Calculated properties

[r2SCAN+U] GeV2O4F2 (Pnma, #62): rms displacement of Ge along the a axis at 298 K = 0.060 Å, u_rms(Ge) along b at 298 K = 0.060 Å, root-mean-square displacement of germanium along the c axis at 298 K = 0.059 Å, rms displacement of V along the a axis at 298 K = 0.063 Å, u_rms(V) along b at 298 K = 0.062 Å, root-mean-square displacement of vanadium along the c axis at 298 K = 0.066 Å
[r2SCAN] CsV3O6(SeO3)2 (P6_3, #173), temperature: 300 K: frequency below which phonons contribute 50% of κL in 100 nm grains = 46 cm-1, frequency below which phonons contribute 90% of κL in 100 nm grains = 250 cm-1
[r2SCAN+SOC] TaSiAs (P4/nmm, #129), mobile holes (h⁺) (remark: The undoped crystal's own electrons and holes change the coefficient by 10 μV/K or more up to 10²¹ per cm³ at 300 K, up to 10²¹ at 600 K and up to 10²¹ at 900 K, and the second set's often at heavier doping and lower temperature too. Those values hang on the overlap, and on giving electrons and holes the same relaxation time. r2SCAN can close a real gap. HSE06 gives these bands no gap): Seebeck coefficient (1e+18 cm⁻³ doping, 600 K) = 0 μV K⁻¹, Seebeck coefficient (1e+19 cm⁻³ doping, 600 K) = 0 μV K⁻¹, Seebeck coefficient (1e+20 cm⁻³ doping, 600 K) = 2 μV K⁻¹, Seebeck coefficient (1e+21 cm⁻³ doping, 600 K) = 16 μV K⁻¹
[r2SCAN] Ca3VN3 (Cmcm, #63) (remark: without LO-TO splitting): top zone-centre optical mode = 777 cm-1